N2S3Y4 (C2/m, monoclinic)
functional: r²SCAN
pressure coefficient of the band gap dE_g/dP: -40.5 meV/GPa
computed volume deformation potential of the band gap a_V: 3.37 eV
computed volume deformation potential of the minimum direct band gap: 3.70 eV
hydrostatic bulk modulus: 83.2 GPa

GeRbS4Y (P2_1/m, monoclinic)
functional: r²SCAN+rVV10
pressure coefficient of the band gap dE_g/dP: -21.1 meV/GPa
computed volume deformation potential of the band gap a_V: 0.58 eV
computed volume deformation potential of the minimum direct band gap: -0.84 eV
hydrostatic bulk modulus: 27.3 GPa